NbRhO4 (space group I41md) was studied in r²SCAN shifted to the HSE06 gap, where its ordinary index n_o at 589 nm (E ⊥ c) equals 2.87 and its refractive index n_c at 589 nm equals 2.91.
MnAgAs2O7 (space group C2) was studied in r²SCAN+U, where its electron effective mass for density of states calculations equals 2.7 m₀, its effective density of states for electrons at T = 300 K equals 1.1e+20 cm⁻³, its separation between the lowest conduction band and the next one of the same spin equals 1.74 eV, its hole effective mass equals 2.5 m₀, its hole density-of-states effective mass equals 4.3 m₀ and its effective valence band density of states (300 K) equals 2.3e+20 cm⁻³.
Within r2SCAN meta-GGA, AlCaCsF6 (space group Imma) is found to have a hull distance of 0.0 meV per atom, a crystal binding energy relative to isolated atoms of 5.14 eV per atom and a volumetric mass density of 3.59 g/cm³.
Within HSE06 hybrid DFT, CoGdTeO6 (space group P-31c) is found to have a size of the largest magnetic moment inside any gadolinium atomic sphere of 6.89 μB.